monoclinic bismuth cobalt manganese oxide Bi2CoMnO6 (space group P2_1/c) was studied in r²SCAN+U, where its net moment equals 0.60 μB/atom.